| crystal | case | method | remark | mean energy of the lowest minority-spin Mn d level in the conduction band (above the valence band edge) [eV] | bottom of the lowest minority-spin Mn d level in the conduction band (above the valence band edge) [eV] | top of the lowest minority-spin Mn d level in the conduction band (above the valence band edge) [eV] | filling of the lowest minority-spin Mn d level in the conduction band [%] | share on Mn of the lowest minority-spin Mn d level in the conduction band [%] |
|---|---|---|---|---|---|---|---|---|
| Si (Fd-3m) substitutionally doped with 1.5×10²¹ cm⁻³ Mn (3.12 at.%) | neutral dopants arranged periodically, fixed undoped r2SCAN cell, without spin-orbit interaction | HSE06 on r2SCAN geometries | not checked against measurements; its carriers are neither clearly free nor bound; the valence band edge is ill-defined | 2.19 | 1.81 | 2.31 | 0.0 | 52 |